{"compound": "tetragonal ordered Sc0.5Al0.5N", "space_group": "P-4m2", "method": "PBEsol", "mh* (harmonic average over directions) [m_0]": 1.856, "Hill shear modulus [GPa]": 58.03, "E_Hill [GPa]": 156.2, "elastic stiffness constant C11 [GPa]": 295.3, "elastic stiffness constant C12 [GPa]": 65.91}
{"compound": "Pb4S3Se", "space_group": "R-3m", "method": "PBE0", "computed Eg (direct) [eV]": 1.469}
{"compound": "rhombohedral CdMnTe2", "space_group": "R3m", "method": "PBE", "remark": "not the ground state", "volume per atom [A^3/atom]": 34.1}
{"compound": "orthorhombic K2PbAs2", "space_group": "Ibam", "system": "on the lattice of K2GeAs2", "method": "PBE", "computed Eg (direct) [eV]": 0.472}
{"compound": "orthorhombic CrMnO4", "space_group": "Cmmm", "system": "-1.5% uniaxial strain along [100]", "method": "PBEsol", "net magnetization [μ_B/atom]": 0.15, "experiment": "unstrained Mn0.5Cr0.5O2 (alloy, orthorhombically distorted rutile, CaCl2 type, Pnnm): saturation moment per atom = 0.107 μB"}
{"compound": "Li2Ca4HgCd", "space_group": "R-3m", "method": "PBE", "density of states N(E) averaged over approximately EF ± 0.2 eV [states/eV per atom]": 0.862, "Hill shear modulus [GPa]": 15.01, "E_Hill [GPa]": 38.71, "elastic stiffness constant C11 [GPa]": 53.90, "elastic stiffness constant C12 [GPa]": 20.54, "elastic stiffness constant C13 [GPa]": 16.49}
{"compound": "trigonal In6As5N", "space_group": "P31m", "method": "PBEsol", "enthalpy of formation [eV per atom]": -0.12}
{"compound": "cubic Li2CuSn", "space_group": "F-43m", "system": "on the lattice of Li2AuSn", "method": "LDA", "computed electronic band gap [eV]": 0.00}
{"compound": "monoclinic Zn2CdGa2GeO8", "space_group": "Cm", "system": "-1% uniaxial strain along [010]", "method": "WC", "computed Eg (direct) [eV]": 0.617}
{"compound": "PbS", "system": "ultrathin sheet", "method": "LDA", "E_vac − E_VBM [eV]": 4.52}
{"compound": "tetragonal In2WO6", "space_group": "P42/mnm", "method": "PBE", "volume per atom [A^3/atom]": 12.7}
{"compound": "orthorhombic Ga3PAsSb", "space_group": "Imm2", "method": "r2SCAN", "K0 [GPa]": 68}
{"compound": "monoclinic ordered InGa0.5Al0.5O3", "space_group": "Cm", "method": "PBE+D3", "remark": "doubtful: it includes the strain energy of another functional's geometry", "enthalpy of formation [eV per atom]": -1.92}
{"compound": "alpha-Zn3P2", "method": "PBE", "conduction-band effective mass [m_0]": 0.15}
{"compound": "GeSSe", "space_group": "P1", "method": "SevenNet-0 (machine-learned potential)", "remark": "doubtful: it relaxed to a cell whose proportions differ from the given one's by over 8%", "Hill shear modulus [GPa]": 8.84, "E_Hill [GPa]": 22.24, "highest Gamma-point phonon wavenumber of the calculated cell [cm^-1]": 348.5, "energy relative to the ordered I212121 structure [meV atom⁻¹]": -0.511, "Poisson's ratio from the Hill-averaged bulk and shear moduli": 0.258, "speed of sound (longitudinal, polycrystalline) [km/s]": 2.703}
{"compound": "Au4NBr", "space_group": "P-43m", "method": "r2SCAN+rVV10", "mh* (harmonic average over directions) [m_0]": 0.419, "Hill shear modulus [GPa]": 3.11, "E_Hill [GPa]": 9.22, "elastic stiffness constant C11 [GPa]": 78.77, "elastic stiffness constant C12 [GPa]": 74.75}